Computed values

Formula & Space group & Functional & Remark & Energy relative to the P4mm ordering [meV per atom] \\
\hline
tetragonal Re2AlGaSi2 & I-4m2, tetragonal & GGA-PBEsol & - & 4.648 \\
orthorhombic LuScNb2Si2 & Pmma, orthorhombic & HSE03 & doubtful: it includes the strain energy of another functional's geometry & 1.444 \\
Sr2Ag2SeTeF2 & Cmm2 & r2SCAN+D3(BJ)-ATM+SOC & doubtful: it includes the strain energy of another functional's geometry & 2.317 \\
orthorhombic Tl2Ag2SeS & Pmma, orthorhombic & MACE-MPA-0 (machine-learned potential) & - & 2.908 \\
HfZrSn2As2 & Pmma & SevenNet-l3i5 (machine-learned potential) & - & -0.699 \\
orthorhombic CsKNa2Te2 & Pmma, orthorhombic & GGA-PBEsol & - & -1.928 \\
TaNbWMo & Cmmm & TM & doubtful: it includes the strain energy of another functional's geometry & 0.720 \\
tetragonal MgTaPtAu & P4/nmm, tetragonal & PET-OMat-S (machine-learned potential) & - & 18.38 \\